Computed values

We ran DD-r2SCAN on F on O's site next to Y on Hf's site in HfSiO4 (I41/amd) (in its lowest form at each charge) (remark: the supercell may bias an open shell's anisotropy; not checked against measurements) and found that its strain derivative of the defect formation energy, dE_f/dε, for biaxial tension in the (001) plane, q = +1, EF at the VBM is -221 meV/%, its lowest slope of formation energy vs. tensile strain among defect orientations, uniaxial stress along [100], charge +1, Fermi level at the valence band maximum is -153 meV/% and its formation energy change per unit tensile strain under [100] uniaxial stress, highest value over orientations, q = +1, EF at the valence band maximum is -56 meV/%.

When In-doped layered hexagonal GaN (8.33% of cation sites, layers held flat) (epitaxially strained to the (0001) plane of the wurtzite phase at +2% biaxial strain, single Ga44In4N48 SQS) is calculated with DFT-PBEsol (remark: not checked against measurements), the unit-cell dimension a is 3.276 Å and the c lattice parameter is 4.924 Å.

When NH2 adsorbed on Ru(0001) precovered with 5.9 C2H5 per nm² (1.02 nm² cell) is calculated with rev-vdW-DF2, the sum of net atomic Bader charges over the adsorbate is -0.37 e, the adsorption-induced work function shift Δφ is 0.11 eV and the wavenumber of the stiffest harmonic adsorbate mode is 3399 cm⁻¹.

We ran transition-state theory with Eckart tunneling on r2SCAN-D4//ωB97X-D3(BJ) on the gas-phase protolysis NbH3Cp2 + HI → NbH2Cp2I + H2 (remark: the same calculation in ωB97M-V missed its lab check on rates) and found that its log10 rate constant (cm3 molecule-1 s-1, 100 °C, high-P limit) is -18.2, its log10 rate constant (cm3 molecule-1 s-1, 200 °C, high-P limit) is -17.0, its log10 rate constant (cm3 molecule-1 s-1, 300 °C, high-P limit) is -16.1 and its log10 rate constant (cm3 molecule-1 s-1, 400 °C, high-P limit) is -15.5.

We ran r2SCAN ΔSCF on a random atom in amorphous In-Ga-Zn oxide (In:Ga:Zn = 5:1:3) (defect-free) (remark: not checked against measurements; a learned potential made the glass) and found that its highest O 1s core-level shift among 48 sites, relative to the mean O 1s binding energy of the defect-free film is 0.82 eV, its 1σ width of the O 1s core-level shift (CLS) distribution for 48 sites is 0.35 eV, its O 1s XPS binding energy shift from the oxygen average of the defect-free film, mean of the 6 sites coordinated to 2 In and 1 Ga is 0.13 eV, its O 1s XPS binding energy shift from the oxygen average of the defect-free film, mean of the 5 sites coordinated to 2 In and 1 Zn is -0.50 eV and its O 1s XPS binding energy shift from the oxygen average of the defect-free film, mean of the 10 sites coordinated to 2 In and 2 Zn is 0.03 eV.

We ran PBEsol ΔSCF on r2SCAN+rVV10 geometries on a Co atom (bonded to 7 C) of intact adsorbed CoCp(CO)2 on hydroxylated monoclinic ZrO2(-111), with 4.5 bridging OH per nm² (coverage 0.75 per nm²) (remark: its lab check passed, but had no case like this; its calibration, in a metal, may not carry over; less sure for a transition metal in a compound) and found that its Co 2p3/2 binding energy (referenced to the vacuum level of the adsorbate-free surface, calibrated to one measured line) is 786.04 eV.

We ran r2SCAN+rVV10 on zinc blende AlN with In on 16.7% of the cation sites and Gd on 16.7% of the cation sites (stress-free, one quasi-random Al32In8Gd8N48 cell) and found that its volume per cation is 24.61 Å3.

When Si on the La site in hexagonal lanthanum(III) oxide (charge state -1, Cs symmetry) is calculated with DFT-r2SCAN (remark: the structure may be metastable in r2SCAN), the mean Si–O distance (defect Si to 2 O neighbours) is 1.725 Å and the total spin magnetic moment is 0 μB.

We ran DFT-r2SCAN on m-Hf0.5Zr0.5O2 (P21/c) (epitaxially strained to the (011) plane of the polar phase at 0% biaxial strain, in its own lowest-energy orientation, single Hf16Zr16O64 SQS) (remark: not checked against measurements) and found that its energy relative to the polar orthorhombic Pca2_1 film is 48.2 meV per formula unit.

When the reactant-side complex (gas-phase protolysis, Sn(CH3O)Cl + CH3OH → Sn(CH3O)2 + HCl) (2S+1 = 1) is calculated with PBE0-D3(BJ)//ωB97X-D3(BJ) (remark: not checked against measurements), the enthalpy at 298 K with respect to the infinitely separated reactants is -56.5 kJ/mol.

When an O atom (bonded to 1 In, 1 Ga and 1 Zn; 2.82 Å from the defect) at an O vacancy holding one H (charge +1; as H on metal; the missing O was bonded to 1 In and 2 Ga; nearest metals Ga at 2.1 Å, In at 2.5 Å, Ga at 2.6 Å, Ga at 3.2 Å and Ga at 3.4 Å) in amorphous 1:4:1 indium-gallium-zinc oxide is calculated with HSE06 on r2SCAN geometries (remark: such values missed their lab check; a learned potential made the glass), the ¹⁷O quadrupolar coupling constant C_Q is 6.45 MHz.

We ran LAK on r2SCAN geometries on an O atom (bonded to 3 Ga; to 4 Ga without the defect; 3.40 Å from the defect) at interstitial H (charge -1; as a hydroxyl; nearest metals Ga at 2.3 Å, Ga at 2.8 Å, Ga at 2.8 Å, Ga at 2.8 Å and Ga at 3.2 Å) in non-crystalline In-Ga oxide of metal composition In:Ga = 1:5 (remark: such values missed their lab check; a learned potential made the glass; the structure isn't a minimum in HSE06; metals trap two of the electrons, and in HSE06 such forms are almost never as stable as charge +1) and found that its ¹⁷O quadrupolar coupling constant C_Q is 5.02 MHz.

When a vacancy of O next to interstitial H in α-SnO (P4/nmm) (charge +1, Cs but nearly D2d symmetry) is calculated with HSE06 at r2SCAN's lattice (remark: the H fills the vacancy), the ⟨d(H–Sn)⟩ (defect H, 3 neighbors, 72-site cell, 1 k-point) is 2.322 Å.

We ran r2SCAN+rVV10 on wurtzite GaN co-doped with Be (4.17% of cation sites) and Zr (4.17% of cation sites) (fully relaxed, single Ga44Be2Zr2N48 SQS) (remark: not checked against measurements) and found that its unit-cell dimension a is 3.181 Å and its c lattice parameter is 5.165 Å.

When NiCl2/Si-terminated NiSi2(111) with an Ni precoverage of 15.6 nm⁻² (1.15 nm² surface supercell) is calculated with optB88-vdW//rev-vdW-DF2 (remark: the same calculation in rev-vdW-DF2 missed its lab check on clean surfaces), the ΔE_ads (negative for stable adsorption) is -3.52 eV.

When the gas-phase oxidative addition of CH3CH2I to RuH2(PF3)3 to form RuH2(C2H5)I(PF3)3 is calculated with transition-state theory with Eckart tunneling on ωB97M-V//ωB97X-D3(BJ) (remark: this method missed its lab check on rates; may be far slower at low pressure; backside and radical paths weren't searched), the high-pressure-limit log₁₀(reaction efficiency per collision) at 100 °C is -17.0, the high-pressure-limit log₁₀(reaction efficiency per collision) at 200 °C is -14.9, the high-pressure-limit log₁₀(reaction efficiency per collision) at 300 °C is -13.5 and the high-pressure-limit log₁₀(reaction efficiency per collision) at 400 °C is -12.4.